According to LDA, Sc6SeTe8 (P3m1, #156) has a calculated band-gap energy of 0.37 eV.
According to r²SCAN, Au3Ga (Pnma) has a calculated band-gap energy of 0.00 eV.
According to Hartree-Fock, scheelite calcium tungstate has a calculated band-gap energy of 13.93 eV.
At the vdW-DF-cx level, NbS2 (P63/mmc) (-3% uniaxial strain along [11-20]) shows a calculated band-gap energy of 0.00 eV. In the lab, unstrained NbS2 (phase not stated) shows a band gap of 0 eV (a metal, no gap).
At the PBEsol+DMFT level, InCr4NiSe8 (F-43m, #216) shows a calculated band-gap energy of 0.00 eV.
At the r²SCAN level, Ba2LaRuO6 (R-3) (+3% uniaxial strain along [0001], other dimensions held) shows a calculated band-gap energy of 1.03 eV.
At the LDA level, MgAgInTe3 (Cm) (on the lattice of MgAgGaTe3) shows a calculated band-gap energy of 0.26 eV.
According to r²SCAN, SnPb5SeTe5 (Cm) has a calculated band-gap energy of 0.83 eV.
According to HSE06, γ-CuTi-type TiAg (uniaxial strain ∥ [110]: -1.6%) has a calculated band-gap energy of 0.00 eV.
At the r²SCAN level, FeIr3Ga2 (P4/mmm, #123) ((110) biaxial strain, ε = +1%) shows a calculated band-gap energy of 0.00 eV.
According to PBEsol, Ag4CuAl5 (P4/mmm, #123) has a calculated band-gap energy of 0.00 eV.
At the PBEsol level, Au2SnSb (P4/mmm, #123) (uniaxial strain ∥ [110]: +0.8%) shows a calculated band-gap energy of 0.00 eV.